DFT (LDA) gives tetragonal MoCu2Al in P4/mmm, #123 a density of states within about 0.2 eV of the Fermi level of 0.298 states/eV per atom and a mean Fermi velocity of 6.286 10⁵ m/s. DFT (r2SCAN) gives rhombohedral LaVO3 (lanthanum vanadite) in R-3c, #167 (using the LaNiO3 cell parameters) a density of states within about 0.2 eV of the Fermi level of 0.500 states/eV per atom, a spin polarisation near the Fermi level of 100 % and a largest spin moment on one atom of 1.770 μB. Experiment gives unstrained LaVO3 (phase not stated) an ordered moment of 1.3 μB (for V, C-type antiferromagnetic phase, approximate). revTPSS predicts that TiCoNiSi3 in R3m (-2% biaxial strain in the (0001) plane) has a density of states within about 0.2 eV of the Fermi level of 0.418 states/eV per atom. DFT-PBEsol predicts that SrPb in Cmcm (+2% uniaxial strain along [100]) has a density of states within about 0.2 eV of the Fermi level of 0.433 states/eV per atom, a mean Fermi velocity of 4.365 10⁵ m/s, an energy relative to the unstrained cell of 1.982 meV/atom and a uniaxial stress, positive in tension of 0.973 GPa. LAK predicts that cubic NaSrNbBiO6 in F-43m, #216 (using the NaBaNbBiO6 cell parameters) has a density of states within about 0.2 eV of the Fermi level of 0.164 states/eV per atom. TPSS gives orthorhombic CaZrPb2Si2 in Imm2, #44 a density of states within about 0.2 eV of the Fermi level of 0.584 states/eV per atom. DFT-PBE predicts that In4Sn in C2/m (+0.75% biaxial strain in the (001) plane) has a density of states within about 0.2 eV of the Fermi level of 0.466 states/eV per atom and a mean in-plane stress, positive in tension of 0.544 GPa. r2SCAN+rVV10 gives hexagonal AgGaS2 (silver gallium sulfide) in P-6m2, #187 a density of states within about 0.2 eV of the Fermi level of 0.344 states/eV per atom. MS2 predicts that orthorhombic TiPtAl2 in Pmn2_1, #31 has a density of states within about 0.2 eV of the Fermi level of 0.648 states/eV per atom. DFT-PBE gives GeSiCSn in Cm a density of states within about 0.2 eV of the Fermi level of 0.083 states/eV per atom. WC predicts that cubic MoP (molybdenum phosphide) in Fm-3m, #225 has a density of states within about 0.2 eV of the Fermi level of 1.177 states/eV per atom and a mean Fermi velocity of 3.987 10⁵ m/s. DFT-PBEsol gives CuSn3O4 in P4mm a density of states within about 0.2 eV of the Fermi level of 0.209 states/eV per atom.